Simulation summary

Within transition-state theory on r2SCAN+rVV10, the reaction Si-Si + H2 → Si-H + H-Si of one molecule with one Si-Si bond in amorphous Si44O66 cell representing SiOₓ at x = 1.5 (typical single bond, r = 2.34 Å, attacked Si (2 O, 2 Si), leaving Si (4 Si, at 96°, 97° and 104° to the bond)) (remark: not checked against measurements; the glass is a bond-switching model; other bonds change too; no tunnelling or back reaction) is found to have a log10 of the prefactor in s⁻¹ (including the zero-point term, 25 °C) of 13.7, a log10 of the rate constant in s⁻¹ (once the molecule is beside the bond, 400 °C) of -1.6, a log10 of the rate per bond in s⁻¹ (in equilibrium with the gas at 1 bar, 400 °C) of -10.8, a log10 of the prefactor in s⁻¹ (including the zero-point term, 400 °C) of 13.0, a log10 of the rate constant in s⁻¹ (once the molecule is beside the bond, 900 °C) of 4.3 and a log10 of the rate per bond in s⁻¹ (in equilibrium with the gas at 1 bar, 900 °C) of -3.4.

Within HISS, interstitial H near the HfO2/InP(001) interface, the InP being In-terminated (1.3 Å into the InP from interface 2, the lower cation-terminated (001) face of InP against HfO2, bonded to 1 O at charge +1, bonded to 1 Hf + 1 In at charge -1, Fermi level at the VBM of InP, against H2 molecules) (remark: one site in one model; not checked against measurements) is found to have a formation energy (charge 0) of 1.80 eV.

the reaction Ti(CH3)2Cp2* → Ti(CH2)(CH3)Cp2* + H* on Si-terminated C54-TiSi2(111) precovered with 8.8 Cl per nm² (in-plane cell area 1.82 nm²) was studied in optB88-vdW//rev-vdW-DF2 (remark: the same calculation in rev-vdW-DF2 missed its lab check on clean surfaces' barriers; the surface itself rearranges; the layer rearranges into a lower form than its reference; the barrier may be far too high, as the path may not begin at the reactant's lowest pose; counts from the reactant's rearranged layer; the top may be too high, as its layer is in a higher form than the reactant's; may include a further rebuilding of the surface; only an estimate, as no saddle converged), where its activation barrier from the adsorbed reactant equals 3.07 eV.

a single C adatom on Rh(110) was studied in transition-state theory on PBEsol (remark: the same calculation in r2SCAN+rVV10 missed its lab check on barriers), where its rate per path of hopping in the easiest direction (25 °C) equals 0.17 s⁻¹, its rate per path of hopping in the easiest direction (100 °C) equals 110 s⁻¹, its rate per path of hopping in the easiest direction (250 °C) equals 170000 s⁻¹ and its rate per path of hopping in the easiest direction (400 °C) equals 1.1e+07 s⁻¹.

Within harmonic transition-state theory on RPBE//rev-vdW-DF2, Ni(tmeda)Cl2(ads) + Al(C2H5)3(ads) → Ni(tmeda)Cl(ads) + Al(C2H5)3Cl(ads) on Ni2Al3(10-11) with Al termination (tmeda: tetramethylethylenediamine) (remark: only an estimate, as no saddle converged; a reactant or product has no intact minimum) is found to have a log10 of the backward rate constant in s⁻¹ (300 °C, per site at unit coverages) of -0.2.

Mg substituting for Al paired with O substituting for N at the 180° domain wall on (10-10) in wurtzite AlN ((10-10) IDB*, defect charge q = 0, sites (0.333, 0.667, 0) and (-0.333, 0.333, 0) referred to the non-polar parent structure, wall area per defect 185 Å²) was studied in r2SCAN+rVV10, where its shortest bond of Mg (at its best place at the wall) equals 1.98 Å, its Bader charge of Mg (at its best place at the wall) equals 1.70 e, its shortest bond of O (at its best place at the wall) equals 1.86 Å, its Bader charge of O (at its best place at the wall) equals -1.78 e, its shortest bond of Mg (in its preferred domain) equals 1.99 Å and its Bader charge of Mg (in its preferred domain) equals 1.70 e.

Within DFT (PBEsol), the band of the antisymmetric C-H stretch of CH3 bonded to N (mixed with the C-H stretch of CH3 bonded to N; the lower in wavenumber of 2 such; 2 modes per cell) at the reacting site after the step HfCp(NMe2)3 → Hf(C5H5)(NMe2)2* + NMe2* on pristine Si(100) in the p(2×2) asymmetric-dimer structure (in-plane cell area of 1.2 nm²) (remark: the product may have lower forms) is found to have a mean length of the stretching bonds of 1.111 Å.

Within DFT (PBEsol), S incorporated on the Sb sublattice in zinc-blende AlSb (q = +1) is found to have a distance from S to Al (the 4 nearest Al) of 2.53 Å and a stretching force constant between S and Al (the 4 nearest Al) of 1.4 eV/Å².